Simulation summary

r2SCAN meta-GGA gives NaMgH3 (Pnma) a vib. free energy (50 K) of 116 meV atom⁻¹, a vib. free energy (100 K) of 115 meV atom⁻¹, a vib. free energy (200 K) of 108 meV atom⁻¹, a vib. free energy (298 K) of 96 meV atom⁻¹, a vib. free energy (600 K) of 32 meV atom⁻¹ and a vib. free energy (1000 K) of -99 meV atom⁻¹.